Simulation summary

Crystal  Method  Remark  Exchange rate per path with a surface atom at 25 °C [s⁻¹]  Exchange rate per path with a surface atom at 100 °C [s⁻¹]  Exchange rate per path with a surface atom at 250 °C [s⁻¹]  Exchange rate per path with a surface atom at 400 °C [s⁻¹]
a single Co adatom on Cu(100) with Mn in a quarter of its top layer  transition-state theory on r2SCAN+rVV10 with PBEsol's prefactor  not checked against measurements; the added element's arrangement is assumed; the prefactor is assumed, and may be tenfold off  0.00010  0.23  1500  190000